{"formula": "Co2Si", "sg": "Pnma", "xc": "r2SCAN", "μ_0M_s [T]": 0.57, "absolute value of the spin polarization at E_F [%]": 29, "FM stabilisation energy against the most favourable competing order [meV per magnetic atom]": 16}